Computed values

Compound; Case; Method; Remark; Total electron-impact ionization cross section at 10 eV [Å²]; Total electron-impact ionization cross section at 12 eV [Å²]; Total electron-impact ionization cross section at 15 eV [Å²]; Total electron-impact ionization cross section at 20 eV [Å²]; Total electron-impact ionization cross section at 30 eV [Å²]; Total electron-impact ionization cross section at 50 eV [Å²]
gaseous HfO; name: hafnium monoxide; binary-encounter-Bethe (BEB) theory on Hartree-Fock orbitals with an ωB97M-V threshold; "not checked against measurements; Hartree-Fock's electronic state may differ from DFT's"; 0.753; 1.43; 2.55; 4.05; 5.57; 6.41